formula & symmetry & system & theory & remark & result \\
\hline
Sn$_3$ZnNi$_4$Ta$_2$Hf$_2$ & P$\bar{4}$2m & - & HSE & - & computed bandgap energy 0.4 eV \\
Ga$_{22}$ZnZrAs$_{24}$ & P1 & - & r²SCAN & - & bulk modulus K 71 GPa \\
Au$_6$Ti$_2$Hf & Immm & - & r²SCAN & - & largest atom-resolved magnetic moment 0.74 Bohr magnetons; magnetic polarization J 0.00 T; magnitude of the spin polarization at the Fermi level 0.00 %; magnetic energy difference ΔE = E$_{other}$ − E$_{FM}$ (lowest-energy other order) -19 meV per magnetic atom \\
In3AlP4 & P-43m & - & a fit to the RPA's screening (on r2SCAN's bands) & - & range-separation parameter 1.19 Å⁻¹ \\
AlInAg$_2$Te$_4$ & I$\bar{4}$ & - & r2SCAN+rVV10 & - & cell volume per atom 32 Å³ per atom \\
Ra$_6$SbAs$_2$ & C2/m & - & r2SCAN+D4 & - & largest atom-resolved magnetic moment 0.02 Bohr magnetons \\
CoMnSi$_2$ & P2$_1$ & - & r²SCAN & - & shear modulus G 113 GPa; E-modulus 288 GPa \\
Zn2Ti3O8 & Cmc21 & - & r²SCAN & - & cell volume per atom 11 Å³ per atom \\
titanium diboride (TiB$_2$) & I4$_1$/amd & (1 0 3) facet & r²SCAN & - & E$_{surf}$ 4.0 J m⁻² \\
Sc$_4$N$_3$ & R$\bar{3}$m & - & r²SCAN & - & formation enthalpy -1.9 eV per atom \\
MnPb$_2$O$_4$ (1 1 0) & P4$_2$/mbc & on: anion & r²SCAN & - & energy of adsorption E$_{ad}$ of H bound to an anion -0.97 eV \\
V$_3$InO$_9$ & P$\bar{6}$c2 & - & r²SCAN & - & computed minimum vertical gap between the valence and conduction bands 3.18 eV; computed electronic band gap E$_g$ with SOC included 3.13 eV \\
ThCa$_2$F$_6$ & P6$_3$/mmc & v$_\text{Th}^{0}$ defect & r2SCAN+rVV10 & unsure & change in net spin moment caused by a single vacancy 0.00 Bohr magnetons \\
WB$_6$O$_{12}$ & R$\bar{3}$ & - & GGA-PBEsol & - & density 3.55 g/cc; E$_{compound}$ − E$_{competing}$ phases 70 meV per atom \\
Ni$_2$NbLaSi$_2$ & P$\bar{6}$m2 & - & r²SCAN & - & average vacancy-set energy 2.56 eV \\
SnHgAg$_2$Se$_3$S (0 1 0) & Cm & - & r2SCAN+rVV10 & - & E$_{surf}$ 0.5 J m⁻² \\